First-principles data

Formula & Space group & System & Method & Remark & Result \\
\hline
D022 VAl$_3$ & - & - & GGA-PBEsol & doubtful & density of states within about 0.2 eV of the Fermi level 0.205 states/eV per atom \\
PdNi3Ti2Si2 & Pmm2 & - & GGA-PBEsol & - & density of states within about 0.2 eV of the Fermi level 0.547 states/eV per atom \\
TiCuSn & P6$_3$mc, No. 186 & shear strain of +4.5% between the [1$\bar{1}$00] and [11$\bar{2}$0] directions & GGA-PBEsol & - & density of states within about 0.2 eV of the Fermi level 0.540 states/eV per atom; energy relative to the unstrained cell 6.217 meV/atom; shear stress 2.687 GPa \\
GaAlNSb & P3m1, No. 156 & with the lattice vectors of GaAlNAs & optB88-vdW & - & density of states within about 0.2 eV of the Fermi level 0.302 states/eV per atom; mean Fermi velocity 5.327 10⁵ m/s \\
GaSb & I$\bar{4}$m2, No. 119 & - & LAK & - & density of states within about 0.2 eV of the Fermi level 0.345 states/eV per atom; mean Fermi velocity 13.08 10⁵ m/s \\
WMo & R$\bar{3}$m, No. 166 & under 3 GPa & TPSS & - & density of states within about 0.2 eV of the Fermi level 0.747 states/eV per atom; mean Fermi velocity 6.919 10⁵ m/s \\
Si$_4$C$_3$Ge & Amm2, No. 38 & +2% strain along [001], no Poisson relaxation & LDA & - & density of states within about 0.2 eV of the Fermi level 0.102 states/eV per atom \\
Bi$_4$SeTe$_5$ & Cm, No. 8 & under 4 GPa & rev-vdW-DF2 & - & density of states within about 0.2 eV of the Fermi level 0.105 states/eV per atom \\
Ga$_2$AlInAs$_3$Sb & Pmm2, No. 25 & under biaxial strain of -3% in the (010) plane & GGA-PBEsol & - & density of states within about 0.2 eV of the Fermi level 0.043 states/eV per atom; mean in-plane stress, positive in tension -3.743 GPa \\
δ-WN & P$\bar{6}$m2, No. 187 & - & GGA-PBE & - & density of states within about 0.2 eV of the Fermi level 0.517 states/eV per atom; mean Fermi velocity 7.045 10⁵ m/s \\
LaMnRuSi$_2$ & I$\bar{4}$m2, No. 119 & [100] axis strained uniaxially by -1.5% & r²SCAN & - & density of states within about 0.2 eV of the Fermi level 0.307 states/eV per atom; spin polarisation near the Fermi level 32.24 %; largest spin moment on one atom 3.104 μB \\
CoNiO$_3$ & R$\bar{3}$, No. 148 & under biaxial strain of -4.5% in the (0001) plane, other dimensions fixed & LDA & - & density of states within about 0.2 eV of the Fermi level 0.769 states/eV per atom; largest spin moment on one atom 0.000 μB \\
WMoN$_2$ & P6$_3$/mmc, No. 194 & - & r²SCAN & - & density of states within about 0.2 eV of the Fermi level 0.327 states/eV per atom \\
Bi$_2$SbCl & R$\bar{3}$m, No. 166 & - & GGA-PBEsol & - & density of states within about 0.2 eV of the Fermi level 0.632 states/eV per atom; mean Fermi velocity 6.966 10⁵ m/s \\
Ru$_3$NiSi$_4$ & Pm, No. 6 & under biaxial strain of -3.6% in the (100) plane & LDA & - & density of states within about 0.2 eV of the Fermi level 0.372 states/eV per atom \\
TaNbS3Se & P3m1 & +0.8% biaxial strain in the (0001) plane & revTPSS & - & density of states within about 0.2 eV of the Fermi level 0.829 states/eV per atom \\
Sr$_2$ZrRuO$_6$ & I4/m, No. 87 & under biaxial strain of +1.5% in the (001) plane & r²SCAN & - & density of states within about 0.2 eV of the Fermi level 0.279 states/eV per atom; spin polarisation near the Fermi level -100 %; largest spin moment on one atom 1.466 μB; energy relative to the unstrained cell 5.382 meV/atom; mean in-plane stress, positive in tension 4.637 GPa \\
TaS & P6$_3$/mmc, No. 194 & - & r²SCAN & - & density of states within about 0.2 eV of the Fermi level 0.579 states/eV per atom; mean Fermi velocity 6.226 10⁵ m/s \\
TiHfCN & P4/mmm, No. 123 & under biaxial strain of +2% in the (001) plane, other dimensions fixed & r²SCAN & - & density of states within about 0.2 eV of the Fermi level 0.307 states/eV per atom; mean Fermi velocity 6.564 10⁵ m/s; energy relative to the unstrained cell 16.51 meV/atom; mean in-plane stress, positive in tension 11.53 GPa \\
MnFeNi$_6$ & P4/mmm, No. 123 & under biaxial strain of -3.6% in the (001) plane, other dimensions fixed & LDA & - & density of states within about 0.2 eV of the Fermi level 0.936 states/eV per atom; spin polarisation near the Fermi level -5.41 %; largest spin moment on one atom 2.704 μB \\
Ta4PBr & P4mm & - & vdW-DF-cx & - & density of states within about 0.2 eV of the Fermi level 0.577 states/eV per atom \\
SnSrTa$_2$O$_6$ & P4/mmm, No. 123 & - & r²SCAN & - & density of states within about 0.2 eV of the Fermi level 0.391 states/eV per atom \\
AgTe & F-43m & - & GGA-PBEsol & - & density of states within about 0.2 eV of the Fermi level 0.888 states/eV per atom; mean Fermi velocity 5.491 10⁵ m/s \\
Ti$_3$WSi$_4$ & Pmmm, No. 47 & - & WC & - & density of states within about 0.2 eV of the Fermi level 0.585 states/eV per atom \\
MgCuPCl & Pmm2, No. 25 & under 1.5 GPa & r²SCAN & - & density of states within about 0.2 eV of the Fermi level 0.227 states/eV per atom; mean Fermi velocity 4.946 10⁵ m/s \\
LiIr & P$\bar{6}$m2, No. 187 & shear strain of +6.75% between the [0001] and [11$\bar{2}$0] directions & GGA-PBEsol & - & density of states within about 0.2 eV of the Fermi level 0.637 states/eV per atom; energy relative to the unstrained cell 5.017 meV/atom; shear stress 1.756 GPa \\
VTiC$_2$ & P4/mmm, No. 123 & - & r²SCAN & - & density of states within about 0.2 eV of the Fermi level 0.416 states/eV per atom; mean Fermi velocity 4.514 10⁵ m/s \\
Au$_3$Ag$_2$In$_2$Sn$_2$ & Imm2, No. 44 & - & TPSS & - & density of states within about 0.2 eV of the Fermi level 0.352 states/eV per atom \\
InGaCuO$_4$ & R3m, No. 160 & - & revPBE & - & density of states within about 0.2 eV of the Fermi level 0.798 states/eV per atom; largest spin moment on one atom 0.000 μB \\
BaCaPd$_4$As$_4$ & I4/mmm, No. 139 & - & LDA & - & density of states within about 0.2 eV of the Fermi level 0.386 states/eV per atom \\
C15 TaV$_2$ & Fd$\bar{3}$m, No. 227 & [111] axis strained uniaxially by -0.8% & GGA-PBEsol & - & density of states within about 0.2 eV of the Fermi level 1.285 states/eV per atom; energy relative to the unstrained cell 0.216 meV/atom; uniaxial stress, positive in tension -0.785 GPa \\
PdAsSe & Immm, No. 71 & under 10 GPa & PBE+D3(BJ) & - & density of states within about 0.2 eV of the Fermi level 0.485 states/eV per atom \\